Simulation summary

When Ga_As point defect close to the Al2O3/GaAs(001) interface, As-terminated on the GaAs side (9.4 Å into the GaAs from interface 2, the lower As-terminated (001) face of GaAs against Al2O3, at a site bonded to 4 Ga) is calculated with HSE (remark: one site in one model; not converged with the cell's size; this method missed its lab check), the transition level above valence band of GaAs (0/-1) is 0.41 eV, the transition level below conduction band of GaAs (0/-1) is 0.84 eV, the transition level above valence band of amorphous Al2O3 (0/-1) is 4.12 eV, the transition level below conduction band of amorphous Al2O3 (0/-1) is 1.32 eV, the transition level above valence band of GaAs (-1/-2) is 0.73 eV and the transition level below conduction band of GaAs (-1/-2) is 0.52 eV. When an As vacancy near the interface of HfO2 on Ga-terminated GaAs(001) (4.7 Å into the GaAs from interface 1, the upper cation-terminated (001) face of GaAs against HfO2, at a site bonded to 4 Ga) is calculated with HISS (remark: one site in one model; one charge is only metastable; the same calculation in HSE06 missed its lab check), the transition level above valence band of GaAs (+2/+1) is -0.05 eV.